DFT results

r2SCAN+rVV10 gives CH2F2 on θ = 0.25 ML O (hcp hollows, 2×2) on Ru(0001) (undissociated, 0.99 molecules/nm²) a shortest bond length between an F atom of the adsorbate and an Ru atom of the surface of 2.38 Å, a largest C-F bond length change upon adsorption of 0.046 Å and a largest C-H bond length change upon adsorption of -0.001 Å.